{"formula": "CoNiCuAl2", "sg": "P3m1", "case": "+4.5% shear strain between [0001] and [1-100]", "xc": "GGA-PBEsol", "density of states N(E) averaged over approximately EF ± 0.2 eV [states/eV per atom]": 0.569, "energy relative to the unstrained structure [meV atom⁻¹]": 4.154, "tangential stress [GPa]": 2.320}
{"formula": "Cu2SnSb", "sg": "P-6m2", "xc": "HISS+SOC", "calculated bandgap energy [eV]": 0.00}
{"formula": "MgO", "sg": "P3m1", "case": "on the lattice of ZnO", "xc": "rigid-ion Morse (force field)", "min. optical phonon freq. at Γ (imag. as negative) [cm-1]": 72.04}
{"formula": "Li3NbO4", "sg": "C2/m", "xc": "HISS", "calculated bandgap energy [eV]": 4.87}
{"formula": "TaNb2Au6Al3", "sg": "Cmmm", "xc": "HSEsol", "atomic volume [A^3/atom]": 16.3}
{"formula": "WPtCu", "sg": "I4mm", "xc": "GGA-PBEsol", "K0 [GPa]": 259}
{"formula": "ZnY2GeO6", "sg": "R-3", "xc": "MS1", "calculated bandgap energy [eV]": 3.97}
{"formula": "RhCu2", "sg": "P-3m1", "xc": "HSE", "density of states N(E) averaged over approximately EF ± 0.2 eV [states/eV per atom]": 0.514, "Fermi velocity averaged over the Fermi surface [10⁵ m/s]": 5.915}
{"formula": "B3PAsSb", "sg": "P3m1", "case": "-1.6% uniaxial strain along [0001]", "xc": "r²SCAN", "avg. transverse strain εT [%]": 0.187}
{"formula": "ordered In0.25Ga0.75As0.25Sb0.75", "sg": "P3m1", "xc": "r²SCAN", "calculated bandgap energy [eV]": 0.00}
{"formula": "ZrSn2S2Se4", "sg": "C2/m", "xc": "rev-vdW-DF2", "K0 [GPa]": 32}
{"formula": "Mg2Sc", "sg": "Fd-3m", "xc": "GGA-PBEsol", "density [g/cm^3]": 2.265, "average nearest-neighbour interatomic distance [Å]": 3.061, "cell parameter a [Å]": 8.187, "average distance from the Sc site to its 16 nearest neighbors [Å]": 3.432}
{"formula": "Na2LaTlI6", "sg": "R3", "case": "at 3 GPa", "xc": "HSE", "calculated bandgap energy [eV]": 3.56}
{"formula": "CdSn2O5", "sg": "Cmcm", "xc": "SevenNet-l3i5 (machine-learned potential)", "atomic volume [A^3/atom]": 14.7}
{"formula": "TaAsO5", "sg": "P4/n", "xc": "r²SCAN", "static dielectric constant ε0": 14.5}
{"formula": "Mg2In2O5", "sg": "R3m", "case": "+1.5% uniaxial strain along [0001]", "xc": "r²SCAN", "static dielectric constant ε0": 13.0}
{"formula": "BaLi4As2", "sg": "R-3m", "xc": "r²SCAN+rVV10", "remark": "doubtful: it includes the strain energy of another functional's geometry", "formation enthalpy [eV atom⁻¹]": -1.01}
{"formula": "Sr2SnTe3Se", "sg": "Ama2", "xc": "GGA-PBEsol", "formation enthalpy [eV atom⁻¹]": -1.10}
{"formula": "Nb4CP2N", "sg": "P-3m1", "xc": "HSE", "density of states N(E) averaged over approximately EF ± 0.2 eV [states/eV per atom]": 0.366}
{"formula": "zinc-blende BeSe", "sg": "F-43m", "case": "+4.5% shear strain between [001] and [110]", "xc": "PET-OMat-S (machine-learned potential)", "energy relative to the unstrained structure [meV atom⁻¹]": 7.226, "tangential stress [GPa]": 2.989}
{"formula": "HfPb2GeO8", "sg": "Cmm2", "xc": "GGA-PBEsol", "formation enthalpy [eV atom⁻¹]": -1.77}
{"formula": "Sn2Ge5Pb", "sg": "R3m", "xc": "MS-B86bl", "remark": "doubtful: it includes the strain energy of another functional's geometry", "formation enthalpy [eV atom⁻¹]": 0.14}
{"formula": "Cs3TaS2Se2", "sg": "Fmm2", "case": "+2% biaxial strain in the (001) plane", "xc": "HSE", "calculated smallest direct gap [eV]": 3.392, "energy relative to the unstrained structure [meV atom⁻¹]": 3.099, "average of the two in-plane principal stresses (tension taken as positive) [GPa]": 0.593}
{"formula": "Ga3P3Te4Se2", "sg": "P-1", "xc": "PET-OMAD-S (machine-learned potential)", "remark": "without LO-TO splitting", "highest-frequency Γ mode without LO–TO splitting [cm-1]": 234}